Calculated properties

Crystal, Space group, System, Method, Result
BaPt(CN)₄, #124, -, rev-vdW-DF2, magnetic moment per atom 0.00 Bohr magnetons per atom
SnSe₂, #166, carriers: electrons, "full matrix elements in PBEsol, on HSE06's bands", μ_n computed using full matrix elements 140 cm² V⁻¹ s⁻¹